- Zn2Cd6S7Se [P3m1, #156]: r²SCAN volumetric mass density 4.724 g/cm^3, average distance from each atom to its closest neighbor 2.484 Å, length of lattice vector a 4.084 Å, unit-cell edge length c 26.98 Å, average Zn-site bond length (4 nearest neighbors) 2.432 Å
- Nb3CoBi [P2_1/m, #11]: r²SCAN volumetric mass density 9.765 g/cm^3, average distance from each atom to its closest neighbor 2.541 Å, length of lattice vector a 7.352 Å, b-axis lattice constant 3.689 Å, unit-cell edge length c 7.534 Å, lattice angle β of the conventional cell 114.5 degrees
- FePd6Au [P4/mmm]: GGA-PBEsol volumetric mass density 12.69 g/cm^3, average distance from each atom to its closest neighbor 2.696 Å, length of lattice vector a 3.880 Å, unit-cell edge length c 7.748 Å, average Au-site bond length (12 nearest neighbors) 2.784 Å
- C14H4Te12 [P21]: HSE06+D3 volumetric mass density 4.219 g/cm^3, average distance from each atom to its closest neighbor 1.572 Å, length of lattice vector a 7.050 Å, b-axis lattice constant 19.21 Å, unit-cell edge length c 10.40 Å, lattice angle β of the conventional cell 107.9 degrees
- La4Sc3InO12 [P-1]: r²SCAN volumetric mass density 6.106 g/cm^3, average distance from each atom to its closest neighbor 2.163 Å, length of lattice vector a 5.695 Å, b-axis lattice constant 5.845 Å, unit-cell edge length c 8.147 Å, average Sc-site bond length (6 nearest neighbors) 2.115 Å
- As3N5 [C2/c, #15]: HSE volumetric mass density 4.032 g/cm^3, average distance from each atom to its closest neighbor 1.725 Å, length of lattice vector a 8.802 Å, b-axis lattice constant 6.219 Å, unit-cell edge length c 9.857 Å, lattice angle β of the conventional cell 115.8 degrees
- ScGaO3 [P6_3/mmc, #194]: GGA-PBEsol volumetric mass density 4.669 g/cm^3, average distance from each atom to its closest neighbor 2.035 Å, length of lattice vector a 3.304 Å, unit-cell edge length c 12.24 Å, average Ga-site bond length (6 nearest neighbors) 2.119 Å
- KNaMgCdBi2 [Pmm2]: HSE volumetric mass density 5.351 g/cm^3, average distance from each atom to its closest neighbor 3.174 Å, length of lattice vector a 4.792 Å, b-axis lattice constant 4.790 Å, unit-cell edge length c 8.338 Å, average K-site bond length (9 nearest neighbors) 3.674 Å
- NbPt2 [Fd-3m]: r²SCAN volumetric mass density 16.18 g/cm^3, average distance from each atom to its closest neighbor 2.747 Å, length of lattice vector a 7.347 Å, average Pt-site bond length (6 nearest neighbors) 2.598 Å
- Hf3ZrSb4O2 [Amm2, #38]: r²SCAN volumetric mass density 5.754 g/cm^3, average distance from each atom to its closest neighbor 2.286 Å, length of lattice vector a 7.787 Å, b-axis lattice constant 7.785 Å, unit-cell edge length c 10.91 Å, average Sb-site bond length (4 nearest neighbors) 2.874 Å
- Mn4GaZn [Cmmm]: r²SCAN volumetric mass density 8.611 g/cm^3, average distance from each atom to its closest neighbor 2.388 Å, length of lattice vector a 3.929 Å, unit-cell edge length c 3.930 Å, average Zn-site bond length (14 nearest neighbors) 2.647 Å
- Ca2AlTaO6 [Fm-3m, #225]: HSE volumetric mass density 5.653 g/cm^3, average distance from each atom to its closest neighbor 2.052 Å, length of lattice vector a 7.670 Å, average Ca-site bond length (12 nearest neighbors) 2.712 Å
- Eu3SnSeTe3 [R3m]: GGA-PBEsol volumetric mass density 6.895 g/cm^3, average distance from each atom to its closest neighbor 3.120 Å, length of lattice vector a 4.445 Å, unit-cell edge length c 43.76 Å, average Eu-site bond length (6 nearest neighbors) 3.160 Å
- In7PN4Sb2 [R3m]: GGA-PBEsol volumetric mass density 6.474 g/cm^3, average distance from each atom to its closest neighbor 2.361 Å, length of lattice vector a 3.598 Å, unit-cell edge length c 77.85 Å, average N-site bond length (4 nearest neighbors) 2.181 Å
- TaMoAuAl5 [Pmm2, #25]: r²SCAN volumetric mass density 8.140 g/cm^3, average distance from each atom to its closest neighbor 2.668 Å, length of lattice vector a 3.724 Å, b-axis lattice constant 3.810 Å, unit-cell edge length c 8.755 Å, average Ta-site bond length (12 nearest neighbors) 2.833 Å
- Co8PtIr [P3m1]: GGA-PBEsol volumetric mass density 12.40 g/cm^3, average distance from each atom to its closest neighbor 2.443 Å, length of lattice vector a 2.568 Å, unit-cell edge length c 20.12 Å, average Pt-site bond length (12 nearest neighbors) 2.607 Å